Computed values

compound & case & method & remark & result \\
\hline
adsorption structure of H$_2$S on bare, non-hydroxylated m-ZrO$_2$(-111) & coverage 0.75 per nm², reacted: split into SH (on Zr) and H (on O), 1 S-H bond opened & rev-vdW-DF2//r²SCAN+rVV10 & not checked against measurements; other products may be lower & reactive adsorption energy relative to the gas-phase molecule (negative = exothermic) -1.28 eV \\
decomposition of surface-bound CCHCH$_2$CCCH$_2$CHC to surface-bound CCHCH$_2$CCCHCHC and hydrogen adatom on Ir(211) & - & rev-vdW-DF2 & - & C-H bond length in the transition state (breaking bond) 1.40 Å; modulus of the imaginary harmonic frequency of the transition structure on a rigid slab 1007 cm-1; q$_{Bader}$(ads) at the TS -0.85 e; change in forward activation energy on including zero-point energy -0.17 eV \\